We ran DFT-r2SCAN on a Ga atom (bonded to 4 O; 2.90 Å from the defect) at interstitial H (charge -1; as H on metal; nearest metals Ga at 1.7 Å, Zn at 1.8 Å, Ga at 2.9 Å, Zn at 2.9 Å and Ga at 3.2 Å) in amorphous InGaZnO4 (a-InGaZnO4) (remark: such values missed their lab check; a learned potential made the glass; usually not the lowest form at this charge; the sign means little, as η is near 1) and found that its quadrupole coupling C_Q of ⁷¹Ga is 14.4 MHz and its field-gradient asymmetry η is 0.99. We ran ωB97X-D3(BJ) on gaseous GeMeBr (name: bromo(methyl)germanium) and found that its Ge-C distance is 1.978 Å, its Ge-Br distance is 2.343 Å and its Br-Ge-C angle is 96 degrees. When Si-site Al adjacent to N-site C in beta-trisilicon tetranitride (charge +1, spin 1/2, on the N site with 3 Si at a mean 1.73 Å, about C1 symmetry, nucleus: Si with 3 N at 1.71 to 1.73 Å and 1 C at 1.93 Å, 1.93 Å from the atom with the most spin, the lower in isotropic coupling's size of 2 such) is calculated with r2SCAN on HSE06 geometries (remark: the isotropic part lacks core polarization), the isotropic ²⁹Si hyperfine coupling a is 8.49 MHz and the axial ²⁹Si hyperfine coupling b (A∥ = a + 2b) is -2.10 MHz. We ran transition-state theory on rev-vdW-DF2//r2SCAN+rVV10 on the reaction F* + RuO4 → RuO4F* (bound by one of its O in the place of that F) on amorphous Al2O3 with 7.2 × 10¹⁴ F atoms/cm² (A = 1.11 nm², P = 10 Pa) (remark: this method missed its lab check on sticking probabilities; one patch of a glass that a learned potential made; the product can fall back, so it assumes a further step that takes 1 s; the slab has a lower form) and found that its log10 of the net rate per site in s⁻¹, ignoring competing reactions (150 °C) is -14.0, its log10 of the net rate per site in s⁻¹, ignoring competing reactions (250 °C) is -13.8, its log10 of the net rate per site in s⁻¹, ignoring competing reactions (350 °C) is -13.6 and its log10 of the net rate per site in s⁻¹, ignoring competing reactions (450 °C) is -13.5. When the gas-phase reaction SbH2(NMe2) → SbH3 + MeN=CH2 is calculated with PBE0-D3(BJ) (remark: not checked against measurements), the reaction enthalpy at 298 K is 80.0 kJ/mol and the reaction entropy at 298 K and 1 bar is 148 J/(mol K). We ran PBEsol on r2SCAN geometries on Ti-site W in titanium trialuminide [I4/mmm, No. 139] (remark: not checked against measurements) and found that its solution energy (against bulk W and bulk Ti) is 0.73 eV. When surface-bound CH3C(CH3)N on silicon-terminated Mo3Si(110) is calculated with RPBE//rev-vdW-DF2 (remark: the same calculation in rev-vdW-DF2 missed its lab check), the formation energy (against CH4(g), NH3(g) and H2(g)) is 3.02 eV. When an O atom (bonded to 2 Si at 1.62 to 1.72 Å and 1 Mo at 2.42 Å; 2.3 Å into the amorphous SiO2 from the electrode's outer plane) in a stack of Mo(110)/a-SiO2/Mo(110) MIM structure with 1.8 added oxygen atoms per nm² is calculated with LAK ΔSCF on r2SCAN geometries (remark: atoms' shifts narrowly missed their lab check; one small model of the interface; the stack has a lower, rebuilt form; the shift's zero is unsure by a few tenths of an eV), the core-level O 1s binding-energy shift (relative to the mean line 3 to 5.5 Å from the metal in the amorphous SiO2) is -0.05 eV. When titanium(III) nitride [Fm-3m, No. 225] (uniaxial deformation normal to the (111) planes, Poisson effect suppressed) is calculated with DFT-r2SCAN (remark: past the first instability in r2SCAN), the distance between the Ti-N neighbours that the load stretches most (at 33% tensile strain) is 2.371 Å, the distance between the Ti-N neighbours that the load stretches most (at 36% tensile strain) is 2.397 Å, the distance between the Ti-N neighbours that the load stretches most (at 39% tensile strain) is 2.422 Å, the distance between the Ti-N neighbours that the load stretches most (at 42% tensile strain) is 2.448 Å, the distance between the Ti-N neighbours that the load stretches most (at 45% tensile strain) is 2.474 Å and the distance between the Ti-N neighbours that the load stretches most (at 48% tensile strain) is 2.500 Å. When C on O's site next to F on O's site in monoclinic HfO2 [P21/c] (charge +2, at a 3-fold site of O, C1 symmetry, atom: the defect's C, with 1 O and 2 Hf as neighbours) is calculated with DFT-r2SCAN, the on-site force constant (stiffest axis, with all other atoms held) is 28.2 eV/Å², the on-site force constant (middle axis, with all other atoms held) is 11.6 eV/Å² and the on-site force constant (softest axis, with all other atoms held) is 6.89 eV/Å². We ran r2SCAN+rVV10 on rescaled PBEsol geometries on the step along [1-10] on the (110) surface of moly disilicide (C11b structure, unreconstructed, one layer high, from the vicinal (1 1 -1) surface with terraces 7.8 Å wide, second lowest-energy edge termination in PBEsol at midway chemical potentials, whose least coordinated atom is Si with 5 neighbours, stoichiometric) (remark: this method missed its lab check) and found that its step formation energy per period is 693 meV and its step formation energy per length is 153.2 meV/Å. We ran HSE06-D3//r2SCAN+rVV10 on atomic H adsorbed on GaN(0001), with H on three in four of the top Ga atoms (surface concentration 0.95E14 cm-2) (remark: not checked against measurements; the slab has an unscreened polarization field; at best metastable, as a reacted form is lower in r2SCAN+rVV10; a bond of the surface opens) and found that its adsorption energy (negative if bound) is -0.94 eV and its adsorption energy (against half a free H2 molecule) is 1.32 eV. We ran DFT (LDA) on tetragonal HfO2 in P42/nmc with Zr on 75% of cation sites, dopants filling adjacent cation planes in sequence, normal to b of the polar phase (no external stress, supercell composition Zr24Hf8O64) and found that its shortest edge of the pseudocubic cell is 5.024 Å, its middle edge of the pseudocubic cell is 5.025 Å and its longest edge of the pseudocubic cell is 5.109 Å. When tetramethylethylenediamine adsorbed on α-cristobalite SiO2(101) with 4.9 single silanols per nm² (molecular adsorbate, areal density 0.61 nm⁻²) is calculated with r2SCAN+rVV10 (remark: this method missed its lab check), the adsorption energy (negative if bound) is -1.41 eV. We ran HSE06 on r2SCAN geometries on an In atom (bonded to 6 O; 2.63 Å from the defect) at interstitial H (charge -1; as a hydroxyl; nearest metals Ga at 2.6 Å, In at 2.6 Å, Ga at 2.6 Å, In at 2.7 Å and Ga at 3.1 Å) in amorphous In-Ga-Zn oxide (In:Ga:Zn = 2:2:1) (remark: such values missed their lab check, which had only other elements; a learned potential made the glass; it may ionize in a larger cell; metals trap two of the electrons, and in HSE06 such forms are almost never as stable as charge +1) and found that its quadrupole coupling C_Q of ¹¹⁵In is -223 MHz. We ran r2SCAN+rVV10 on the reaction Al-O + HF → Al-F + H-O of one molecule with one Al-O bond in amorphous Zr2Al2O7 (mean over 3 typical bonds) (remark: this method missed its lab check on reaction energies; a learned potential made the glass; the search is unsure in glasses with a metal; many such bonds gave no path; at some sites the attacked bond doesn't fully break; at some sites it includes a lasting rearrangement of the glass) and found that its reaction energy (from the free gas and the empty glass, negative if favourable) is -0.51 eV.